{"formula": "PdYZn", "sg": "P31m", "case": "Au(Zn) defect, 1/9 substitution", "xc": "r2SCAN", "energy of substitution [eV]": -0.51}
{"formula": "CuLaRhY(110) slab", "sg": "F-43m", "case": "7.4 Å slab", "xc": "r2SCAN", "average distance from each atom to its closest neighbor [angstrom]": 2.902, "vertical distance between the film's topmost and bottommost nuclei [angstrom]": 5.292, "minimum nearest-neighbour distance [angstrom]": 2.699}
{"formula": "aluminum monoxycarbide", "sg": "I-42d", "case": "F(O) defect, 1/8 substitution", "xc": "LDA", "remark": "doubtful", "net μ_spin per cell [μ_B]": 0.144, "maximum local spin moment [μ_B]": 0.004}
{"formula": "Ba4O6Pt", "sg": "R-3c", "case": "Rh(Pt) defect, 1/4 substitution", "xc": "LDA", "remark": "doubtful: it includes the strain energy of another functional's geometry", "energy of substitution [eV]": -0.14}